With r2SCAN+rVV10, we obtain for C/Pt(111) at 0.25 ML coverage (remark: the program warned about an electronic state; the added element's arrangement is assumed) an electron work function of 5.8 eV.
With LDA on rescaled PBEsol geometries, we obtain for the (40$\bar{4}$3) surface plane of hexagonal cobalt metal (Co) (P6$_3$/mmc, No. 194) (miscut from (10$\bar{1}$1), no reconstruction, short first interlayer spacing on the terrace, second-lowest-energy step-edge termination (PBEsol), minimum coordination number 6 at Co) (remark: not checked against measurements) an electron work function of 5.0 eV. When Co (phase not stated) is measured, the work function is 5 eV (clean surface in vacuum).